Computed values

Crystal & Symmetry & System & Theory & Remark & Result \\
\hline
alpha-quartz SiO$_{2}$ & - & Ge on the Si site neighboring N on the O site, charge +1, spin 1, about C1 symmetry, nucleus: N with 1 Si at 1.81 Å and 1 Ge at 1.90 Å, part of the defect and with the most spin & r²SCAN on HSE06 geometries & - & ¹⁴N NQCC -3.87 MHz; integrated spin magnetization in the atom's Voronoi volume 1.748 electrons \\
corundum (Al$_{2}$O$_{3}$) & - & P on the O site, defects of charge -1 at 1×10²⁰ cm⁻³, no scattering by free electrons or holes, mean over crystal directions & PBEsol (partly with r²SCAN force constants) + T-matrix and Boltzmann transport & the same calculation in r2SCAN missed its lab check on dopants that give free carriers & κ$_{L}$ (300 K, defect mass perturbation only) 35.5 W/(m·K) \\
Al$_{2}$SiO$_{5}$ in the amorphous state & - & one Ar atom, one amorphous cell, at its Al4Si2O6 ring bottleneck, nearest atom 1.58 Å from the center in the gas-free matrix, minimum penetrant–matrix distance Ar–O 2.51 Å & rev-vdW-DF2 on r²SCAN+rVV10 geometries & not checked against measurements; a learned potential made the glass; bonds of the glass change & permeation energy barrier ΔE$_{perm}$ (top of the easiest pathway through the glass, with the free gas as zero) 3.66 eV; overall diffusion barrier along the optimal minimum-energy path (MEP) through the glass, referenced to the lowest-energy site 3.42 eV \\
wurtzite AlN & P6$_{3}$mc, No. 186 & Hg on the Al site, net spin moment: 1 μB for charge 0, 0 μB for charge -1 & HISS + one-dimensional multiphonon theory with HSE06 coupling & from an extrapolated curve; other routes probably dominate; near or past the s-wave limit, so it only shows fast capture; such values missed their lab check badly, and real capture can be far faster & hole-capture cross section of the -1 charge state at 300 K, direct multiphonon process 7.1e-16 cm² \\
orthorhombic CaAuCd & Pnma, No. 62 & r²SCAN geometry, b < a < c setting & LAK + Boltzmann transport with a constant mean free path & the same calculation in r2SCAN missed its lab check & Hall carrier density at 295 K from the absolute value of the average Hall coefficient 7.54 ×10²² cm⁻³; μ$_{Hall}$/ℓ (T = 295 K, MFP ℓ in nm) 0.489 cm² V⁻¹ s⁻¹ \\
freestanding (001)-oriented ZrO$_{2}$ thin film 6 cation layers thick, cut from the ferroelectric orthorhombic Pca2_1 phase & - & polar along c, added F⁻/H⁺ ion pairs at 1 per 27 Å² cell, anion on the positive face and cation on the negative & r²SCAN+rVV10 & not checked against measurements & mean cation–anion bond length in cation layer 1 (numbered from the positively polarized face) 2.076 angstrom; mean cation–anion bond length in cation layer 2 (numbered from the positively polarized face) 2.158 angstrom; mean cation–anion bond length in cation layer 3 (numbered from the positively polarized face) 2.149 angstrom; mean cation–anion bond length in cation layer 4 (numbered from the positively polarized face) 2.150 angstrom; mean cation–anion bond length in cation layer 5 (numbered from the positively polarized face) 2.148 angstrom; mean cation–anion bond length in cation layer 6 (numbered from the positively polarized face) 2.110 angstrom \\
cubic GaAs & F-43m, No. 216 & Bi_As at the (110) APB, after a lateral shift from the ideal structure, charge state 0 & r²SCAN (VASP) & - & V$_{rel}$ (far from the fault) 14.8 Å^3 \\
near-interface As vacancy at Al$_{2}$O$_{3}$ on cation-terminated In$_{0.5}$Ga$_{0.5}$As(001) & - & in In$_{0.5}$Ga$_{0.5}$As, 1.9 Å from Al$_{2}$O$_{3}$/In$_{0.5}$Ga$_{0.5}$As interface 2, lower cation-terminated In$_{0.5}$Ga$_{0.5}$As(001) face, site coordinated by 2 Ga and 2 In & DFT-HSE06 & one site in one model; one charge is only metastable; includes a wider rearrangement of the stack; this method missed its lab check & Fermi level above the amorphous Al$_{2}$O$_{3}$ VBM at which charge states +1 and -1 have equal formation energy 2.66 eV; depth of the (+1/-1) defect level below the conduction band edge of amorphous Al$_{2}$O$_{3}$ 2.78 eV; E$_{t}$ − E$_{v}$ (0/-1), In$_{0.5}$Ga$_{0.5}$As 0.65 eV; (0/-1) charge transition level below the CBM of In$_{0.5}$Ga$_{0.5}$As -0.14 eV; Fermi level above the amorphous Al$_{2}$O$_{3}$ VBM at which charge states 0 and -1 have equal formation energy 2.57 eV; depth of the (0/-1) defect level below the conduction band edge of amorphous Al$_{2}$O$_{3}$ 2.86 eV \\
hexagonal LuCuSn & P6$_{3}$/mmc, No. 194 & r2SCAN-relaxed structure & DFT-PBEsol & - & Fermi velocity averaged over the Fermi surface 6.08 ×10⁵ m/s \\
interstitial Cl in amorphous In-Ga-Zn oxide (In:Ga:Zn = 4:2:3) & - & at a site where it rests at charge -1 as a chloride ion, with Cl bonded to Zn at 2.39 Å, Zn at 2.44 Å, Zn at 2.54 Å, Fermi level at the conduction band minimum, against ½Cl2 & DFT-r2SCAN & a learned potential made the glass; not checked against measurements; one site in one model & E$_{f}$ (q = -1) -0.76 eV \\
P42/nmc tetragonal Hf$_{0.5}$Zr$_{0.5}$O$_{2}$ containing 6.25% silicon on the metal sites & - & epitaxial constraint: polar phase (001), biaxial strain -3%, orientation of lowest energy for this phase, 1 SQS, Hf$_{15}$Zr$_{15}$Si$_{2}$O$_{64}$ & r²SCAN+rVV10 & the tetragonal cell is distorted, and is tetragonal only on average & effective coordination number of silicon 4.0; mean bond distance of Si to its bonded neighbours 1.660 angstrom; effective coordination number of hafnium 6.2; mean bond distance of Hf to its bonded neighbours 2.102 angstrom; effective coordination number of zirconium 6.6; mean bond distance of Zr to its bonded neighbours 2.133 angstrom \\
CH$_{3}$C(N)CHO on Cu(111) & - & - & RPBE//rev-vdW-DF2 & the same calculation in rev-vdW-DF2 missed its lab check & formation energy (gas-phase reference states: CH$_{4}$, NH$_{3}$, H$_{2}$O, H$_{2}$) 5.66 eV \\